First-principles data

compound; symmetry; method; remark; energy relative to the P63/m structure [meV/atom]
cubic Si3N4; -; PBE; doubtful: it includes the strain energy of another functional's geometry; 79.95
spinel Sn3N4; -; PBE; -; -100.8
cubic spinel Ge3N4; -; PBE; doubtful; 72.90
Si3Sb4; P6_3; LAK; doubtful: it includes the strain energy of another functional's geometry; -42.50
Ge3As4; I-43d; SevenNet-0 (machine-learned potential); -; -73.54